Simulation summary

GGA-PBEsol run on HfTa2MoC4 (space group I-4m2) finished: heat of formation = -0.58 eV per atom
LDA run on Sc4TeSe3Cl4 (space group Fmm2) (remark: doubtful: it includes the strain energy of another functional's geometry) finished: heat of formation = -2.05 eV per atom
PET-OMAD-S (machine-learned potential) run on ordered Zr0.75Ti0.25Rh (space group P4/mmm) finished: heat of formation = -0.75 eV per atom
GGA-PBEsol run on RuFrF6 (space group R-3m) finished: heat of formation = -2.14 eV per atom
PET-MAD-S 1.6 (machine-learned potential) run on SrGeF (space group R-3m) finished: heat of formation = -2.39 eV per atom
HSE run on Mg5In6Al (space group Immm) (remark: doubtful: it includes the strain energy of another functional's geometry) finished: heat of formation = -0.07 eV per atom
GGA-PBEsol run on Ni4MgAs2 (space group P42/mnm) finished: heat of formation = -0.36 eV per atom
r²SCAN run on Al8Co4RhIr3 (space group P4/mmm) (remark: doubtful) finished: heat of formation = -0.84 eV per atom
r²SCAN run on fluorite-type In2Pt finished: heat of formation = -0.61 eV per atom
r²SCAN run on In3P2As (space group Pmn21) finished: heat of formation = -0.38 eV per atom
MACE-MPA-0 (machine-learned potential) run on Al5Cu3Ir2 (space group C2/m) finished: heat of formation = -0.47 eV per atom
mBEEF run on Al2Ni10Se3S (space group Amm2) (remark: doubtful: it includes the strain energy of another functional's geometry) finished: heat of formation = -0.45 eV per atom
MACE-MPA-0 (machine-learned potential) run on CoI3 (space group R-3) (remark: doubtful: it includes the strain energy of another functional's geometry) finished: heat of formation = -0.26 eV per atom
vdW-DF3-opt2 run on W2Nb2Ti3N7 (space group P3m1) (remark: doubtful: it includes the strain energy of another functional's geometry) finished: heat of formation = -1.32 eV per atom
r2SCAN+D3(BJ)-ATM+SOC run on InAgAu2Y3Mg2 (space group Amm2) (remark: doubtful: it includes the strain energy of another functional's geometry) finished: heat of formation = -0.70 eV per atom
r2SCAN+D3(BJ) run on Pt2SnTiSe8 (space group Cm), 2D slab, layer number N = 1 finished: heat of formation = -0.55 eV per atom
GGA-PBEsol run on thortveitite-type In2Ge2O7 (space group C2/m) finished: heat of formation = -1.72 eV per atom
GGA-PBEsol run on In3MgLa2Sr2 (space group R3m) finished: heat of formation = -0.38 eV per atom
PBEsol+D3 run on SrCaMgPBi (space group Cmc21) (remark: doubtful: it includes the strain energy of another functional's geometry) finished: heat of formation = -1.01 eV per atom
PET-OMat-S (machine-learned potential) run on WPt5 (space group Cmmm) finished: heat of formation = -0.23 eV per atom
GGA-PBEsol run on AlIn2ScN4 (space group Pm) finished: heat of formation = -0.78 eV per atom
HSE06+D3(BJ) run on HfZrTaTeSe5 (space group Cm) finished: heat of formation = -1.20 eV per atom
vdW-DF-C09 run on Y2ZnAl (space group Fm-3m) (remark: doubtful: it includes the strain energy of another functional's geometry) finished: heat of formation = -0.42 eV per atom
r2SCAN+rVV10 run on PtFe4 (space group I4/m) (remark: doubtful: it includes the strain energy of another functional's geometry) finished: heat of formation = -0.17 eV per atom
r²SCAN run on GaInB4As6 (space group Cm) finished: heat of formation = -0.03 eV per atom
GGA-PBEsol run on LiNaTeF6 (space group P312) finished: heat of formation = -2.41 eV per atom
MACE-MPA-0 (machine-learned potential) run on AlCuNiZr (space group P-6m2) finished: heat of formation = -0.50 eV per atom
LDA run on Ti3Se2 (space group I4/mmm) (remark: doubtful: it includes the strain energy of another functional's geometry) finished: heat of formation = -0.98 eV per atom
GGA-PBEsol run on Mn9Si2Ge (space group P-3m1) finished: heat of formation = -0.18 eV per atom
GGA-PBEsol run on Au2RbCsS4 (space group P4/m) finished: heat of formation = -0.59 eV per atom
MS0 run on SrNiGa3 (space group I4mm) (remark: doubtful: it includes the strain energy of another functional's geometry) finished: heat of formation = -0.45 eV per atom
r2SCAN+D3(BJ) run on GaIn6N7 (space group I-4m2) finished: heat of formation = -0.18 eV per atom